Formula & Space group & Theory & E_surf [J/m2] \\
\hline
(10-14)-oriented DyGa3 surface & R-3m, No. 166 & r2SCAN meta-GGA & 1.0 \\